Sr2CrTaO6 (Fm-3m), spins alternating (001) planes / HLE17 / largest atomic spin magnetic moment: 2.891 Bohr magnetons
Ag2CoGeSe4 (Pmn21), spins up-down-up-down / r2SCAN / largest atomic spin magnetic moment: 2.329 Bohr magnetons / ΔE with respect to the parallel-spin start: -10.19 meV per Co atom
MnBeSe2 (P-4m2), spins up-up-down / r2SCAN / largest atomic spin magnetic moment: 4.259 Bohr magnetons / energy relative to the ferromagnetically initialized state: -93.67 meV per Mn atom
chromium(III) oxychloride (CrOCl), 2D slab, -0.5% uniaxial strain in its plane, at right angles to a shortest lattice vector / PBEsol+U / largest atomic spin magnetic moment: 3.055 Bohr magnetons / energy relative to the unstrained structure: 0.351 meV per atom / 2D uniaxial stress σ (positive in tension): -0.929 N/m
Zn2V3MnO8 (R-3m), +1.5% biaxial strain in the (0001) plane, other dimensions held / HSE06 / largest atomic spin magnetic moment: 4.073 Bohr magnetons
Mg2CrTaN4 (P2/m) / BEEF-vdW / largest atomic spin magnetic moment: 2.500 Bohr magnetons
CdLa2MnO6 (R-3), on the lattice of MgLa2MnO6 / B3LYP / largest atomic spin magnetic moment: 2.576 Bohr magnetons
CaFeTeO6 (P312), spins parallel / HSE06 / largest atomic spin magnetic moment: 1.964 Bohr magnetons